Formula	Space group	Case	Theory	Remark	Result
In3GaAs4	P-4m2	+0.75% biaxial strain in the (110) plane	BEEF-vdW	-	strain energy per atom 0.611 meV/atom; avg. in-plane stress (+ = tension) 0.492 GPa
Zn3AuZr4	P4/mmm, no. 123	-	r2SCAN	-	V/N 18.7 A^3/atom
SnInF5	Immm, no. 71	-	SevenNet-0 (machine-learned potential)	-	V/N 20.9 A^3/atom
Zn3BeTe4	I-42m, no. 121	-	PBEsol	-	static dielectric constant 10.8
YPb2	Cmcm	+1.5% biaxial strain in the (100) plane	PET-MAD-S 1.6 (machine-learned potential)	without LO-TO splitting	top zone-centre optical mode 140 cm⁻¹
Sb2SSe2	Pnnm	-	MACE-MPA-0 (machine-learned potential)	-	Debye temperature from elastic constants 177.5 K
SrP4	P2_1/c, no. 14	-	r2SCAN	-	V/N 25.4 A^3/atom
Al2MgSe4	P-42m, no. 111	-	PBEsol	-	static refractive index n(0) averaged over directions 2.389; optical birefringence (extraordinary minus ordinary) -0.086
SiP	R3m	on the lattice of GeP	r2SCAN+rVV10	-	lowest optical-branch frequency at the BZ center (negative for an imaginary mode) 109.9 cm⁻¹
Ru5NiPd2	I4/mmm, no. 139	-	PBEsol	-	elastic modulus C33 403.2 GPa; elastic modulus C44 180.4 GPa; VRH Poisson's ratio 0.290; polycrystalline longitudinal elastic wave velocity v_l 6.270 km/s; shear sound speed (polycrystalline) 3.410 km/s; Debye temperature from elastic constants 478.0 K
HgAlSc2	Fm-3m, no. 225	on the lattice of Sc2AlIn	MS2	-	DOS within ~0.2 eV of E_F 0.749 states/eV per atom; Fermi velocity averaged over the Fermi surface 3.236 10⁵ m/s
BeCd2SeTe2	P3m1, no. 156	-	PBEsol	doubtful	c-axis lattice thermal conductivity at 300 K 3.479 W/mK
ordered Ir2Ge0.5Si0.5	P4/mmm, no. 123	-	LDA	-	DOS within ~0.2 eV of E_F 0.867 states/eV per atom
ordered Sc0.5Al0.5N	P-4m2, no. 115	-1% biaxial strain in the (001) plane	PBEsol	without LO-TO splitting	top zone-centre optical mode 665 cm⁻¹
Al2RhPd3Ta2	I4mm, no. 107	-	PBEsol	-	V/N 14.7 A^3/atom
VAl3Fe6Si2	Cmmm, no. 65	-	PBEsol	-	V/N 10.9 A^3/atom